Calculated properties

Compound, Space group, Theory, "Calculated smallest direct band-gap energy E_g,dir [eV]"
orthorhombic MgAl2TiN4, "Pmn21, orthorhombic", HSE06 hybrid DFT, 4.97